- CdInIr$_{2}$ [P4/mmm]: MS2 electronic DOS in a window of about ±0.2 eV centered on the Fermi energy 0.282 states/eV per atom, average v$_{F}$ 8.191 10⁵ m/s
- InGeSbSe$_{4}$ [R3m], [11$\bar{2}$0], [0001] shear strain component = +4.5%: rVV10 lowest ω$_{opt}$(Γ) (< 0 if imaginary) 32.80 cm-1
- Nb$_{3}$TaAs$_{2}$P$_{2}$ [Cm], biaxially strained by -3.6% in the (001) plane: N12 (remark: without LO-TO splitting) highest phonon wavenumber at q = 0 (without LO–TO splitting) 450 cm-1
- β-Ga2O3 [C2/m], -2% uniaxial strain along [010]: PET-MAD-S 1.6 (machine-learned potential) direction-averaged lattice contribution to the thermal conductivity at 300 K 19.97 W/(m K), average κ$_{L}$ at 300 K (isotopically pure) 20.21 W/(m K); vs lab value: unstrained Ga2O3 (β, C2/m): thermal conductivity 0.2 W/(cm K)
- Bi$_{2}$Sn$_{3}$Cd$_{3}$AsSb$_{3}$ [Cm]: PET-OMAD-S (machine-learned potential) bulk elastic modulus 38 GPa
- ZnCd$_{3}$Se$_{2}$Te$_{2}$ [R3m]: DFT (r2SCAN) lowest ω$_{opt}$(Γ) (< 0 if imaginary) 26.99 cm-1
- wurtzite GeC [P6$_{3}$mc]: GFN1-xTB (tight binding) mixing energy relative to Ge and C in the P63/mmc structure 1044 meV per atom
- RuMo$_{3}$ [Pm$\bar{3}$n]: HSEsol+SOC volume 14.7 Å³/atom